Simulation summary

| compound | method | reactant P-O distance to the leaving group [Å] | summed Wiberg-Mayer bond order to the departing ligand | inverse compliance constant of the breaking bond [N/m] | total Bader charge of the departing ligand in the reactant complex [e] | electronic dissociation energy to unrelaxed fragments [kJ/mol] |
|---|---|---|---|---|---|---|
| gas-phase reaction PCl2(OtBu) → PCl2 + OtBu | PBE0-D3(BJ) | 1.574 | 0.96 | 519 | -0.73 | 369 |
| the gas-phase reaction POCl3 → PCl3 + O | PBE0-D3(BJ) | 1.451 | 1.36 | 1101 | -1.42 | 520 |